DFT results

- Sr4GaAl3 in Pmm2: r2SCAN colour CIELAB (L*) 73, colour CIELAB (a*) 0.00, colour CIELAB (b*) 2, colour CIELAB (C*) 2
- CsAuSe in Cmcm: r²SCAN+rVV10 mean Bader basin volume (Cs) 37.0 Å³, mean Bader basin volume (Au) 33.1 Å³, mean Bader basin volume (Se) 34.5 Å³
- MgNi3Zn4 intermetallic in P4/mmm: r2SCAN interband ε2 (3 eV) 14, interband ε2 (5 eV) 7.1
- CsRb2ZnH5 (cesium rubidium zinc hydride) in I4/mcm: r2SCAN volume 21 Å³/atom
- Rh2PtZn3 in P-3m1: r2SCAN elastic constant (C11) 327 GPa, elastic constant (C12) 143 GPa, elastic constant (C13) 125 GPa, elastic constant (C33) 346 GPa, elastic constant (C44) 72.4 GPa, elastic constant (C14) 26.8 GPa
- WRu7 intermetallic in P-6m2, 99Ru Mössbauer spectrum: r2SCAN mean isomer shift against Ru metal 0.03 mm/s
- YCu2Ga in P63/mmc: r2SCAN permittivity at 633 nm (ε1) 3.9, permittivity at 633 nm (ε2) 12
- Ba4LaS5 (barium lanthanum sulfide) in I4/m: r²SCAN+rVV10 bulk modulus 53 GPa
- GaSr2GeAs in P21/m: r²SCAN+rVV10 elastic constant (C44) 23.1 GPa, elastic constant (C55) 12.9 GPa, elastic constant (C66) 22.1 GPa, elastic constant (C15) 4.9 GPa, elastic constant (C25) -0.8 GPa, elastic constant (C35) 2.2 GPa
- PdPtAgZn in P4mm: r2SCAN elastic constant (C11) 232 GPa, elastic constant (C12) 106 GPa, elastic constant (C13) 149 GPa, elastic constant (C33) 182 GPa, elastic constant (C44) 76.7 GPa, elastic constant (C66) 51.8 GPa
- Y3Al11 in Immm: r2SCAN mean Bader charge (Y) 1.50 e, mean Bader charge (Al) -0.41 e
- PdAgZn2 intermetallic in P4/mmm: r2SCAN elastic constant (C11) 135 GPa, elastic constant (C12) 126 GPa, elastic constant (C13) 123 GPa, elastic constant (C33) 130 GPa, elastic constant (C44) 68.6 GPa, elastic constant (C66) 69.5 GPa
- Fe2SrOS2 in Pmmn: r2SCAN elastic constant (C44) 28.5 GPa, elastic constant (C55) 35.7 GPa, elastic constant (C66) 31.6 GPa
- Cs3Ce2YS6 in C2/m: r²SCAN+rVV10 mean electron effective mass 0.63 m_e
- ZrTaFeRu intermetallic in P4mm: r2SCAN sizes of spin moments (with spin-orbit coupling, Zr) 0.18 μB, sizes of spin moments (with spin-orbit coupling, Ta) 0.20 μB, sizes of spin moments (with spin-orbit coupling, Fe) 1.74 μB, net spin moment (with spin-orbit coupling) 1.06 μB per formula unit
- CuSH in P21: r²SCAN + spin-orbit coupling r2SCAN gap with the coupling 1.85 eV
- BaPdO2 (barium palladium oxide) in P4/mmm: r2SCAN volume 16 Å³/atom
- TaO2 (tantalum oxide) in I41/a: r2SCAN elastic constant (C11) 452 GPa, elastic constant (C12) 112 GPa, elastic constant (C13) 205 GPa, elastic constant (C33) 442 GPa, elastic constant (C44) 103 GPa, elastic constant (C66) 59.7 GPa
- SrZr3N4 (strontium zirconium nitride) in R-3m: r2SCAN states at the Fermi level 0.21 per eV per atom
- BaSrRh4Sn2 intermetallic in P-6m2: r2SCAN states at the Fermi level 0.60 per eV per atom
- Fe6Co2CaSr7O24 in Amm2: r²SCAN+U mean Bader basin volume (Sr) 14.9 Å³, mean Bader basin volume (Ca) 11.9 Å³, mean Bader basin volume (Co) 6.8 Å³, mean Bader basin volume (Fe) 6.6 Å³, mean Bader basin volume (O) 11.7 Å³
- La2CuAu3 in Fmmm: r2SCAN width of hyperbolic range 0.00 eV, mean interband ε2 from 800 to 2500 nm 38
- MnGaAm3S7 (manganese gallium americium sulfide) in P63: r2SCAN resistivity times mean free path along worst axis 274 ×10⁻¹⁶ Ω m², spin polarisation of current 100 %
- Ti5NbAl4 intermetallic in P4/mmm: r2SCAN states at the Fermi level per eV per atom of its element (Ti 3d) 0.83, states at the Fermi level per eV per atom of its element (Nb 4d) 0.85, states at the Fermi level per eV per atom of its element (Al 3p) 0.17